compound; case; method; remark; EB of occupied level 12 (numbered from the HOMO, degenerate levels grouped) [eV]; EB of occupied level 13 (numbered from the HOMO, degenerate levels grouped) [eV]; EB of occupied level 14 (numbered from the HOMO, degenerate levels grouped) [eV]; EB of occupied level 15 (numbered from the HOMO, degenerate levels grouped) [eV]; EB of occupied level 16 (numbered from the HOMO, degenerate levels grouped) [eV]; EB of occupied level 17 (numbered from the HOMO, degenerate levels grouped) [eV]
gaseous SiF3(OCH2CF3); name: trifluoro(2,2,2-trifluoroethoxy)silane; G0W0@ωB97X-D3(BJ)//ωB97X-D3(BJ); not checked against measurements; 20.9; 23.2; 26.0; 33.4; 38.6; 41.6